Simulation summary

hybrid DFT (HSE06) run on BaScAuS3 (Cmcm), (110) surface, 11.3 Å film finished: computed band gap = 2.4 eV
r²SCAN+SOC run on V8Ir (I4/mmm), (100) surface, 17.8 Å film finished: average DOS within approximately ±0.2 eV of the Fermi level = 1.082 states/eV per atom